MoNi₂S₂Se₄ [P3m1] | rVV10 (remark: without LO-TO splitting) | highest phonon wavenumber at q = 0 (without LO–TO splitting) 417 1/cm
NiFeF₆ [R3̄] | r²SCAN | unit-cell parameter a 4.949 angstrom | lattice parameter c 13.14 angstrom | density ρ 4.085 g/cm3 | mean nearest-neighbour distance 1.888 angstrom | shortest Ni–X distance (X in the first shell) 1.900 angstrom | maximum distance from Ni to its first-shell neighbors 1.900 angstrom
Ag2PbVO4 [P-6m2] | PET-OMat-S (machine-learned potential) | wavenumber of the lowest-lying optical phonon at the Brillouin zone centre (negative if imaginary) -167.4 1/cm
Sn₄AuPd₅ [Immm] | TM | density of states within about 0.2 eV of the Fermi energy 0.385 states/eV per atom
Cd₂Pb₃S₃Te₂ [R3m] | PET-MAD-S 1.6 (machine-learned potential) | wavenumber of the lowest-lying optical phonon at the Brillouin zone centre (negative if imaginary) 30.28 1/cm
ZnHgSi₂O₆ [P3m1] | PBEsol | optical reflectance for 589 nm light 17.20 % | refractive index at a wavelength of 589 nm 2.381 | imaginary refractive index (589 nm) 0.269 | refractive index at a wavelength of 193 nm 1.889 | imaginary refractive index (193 nm) 0.800
Sn₂La₂O₅Se₂ [I4/mmm] | PBEsol | atomic volume 18.3 A^3/atom
L12-ordered PtFe₃ | PET-OMat-S (machine-learned potential) | G_VRH 38.85 GPa | polycrystalline Young's modulus (Hill) 106.2 GPa | elastic modulus C11 153.9 GPa | elastic modulus C12 122.9 GPa | elastic modulus C13 122.5 GPa | elastic modulus C33 157.4 GPa